First-principles data

Task: estimate the BEEF-vdW result for InZn5 (P4/mmm).
Answer: mean atomic volume 18.0 Å³ per atom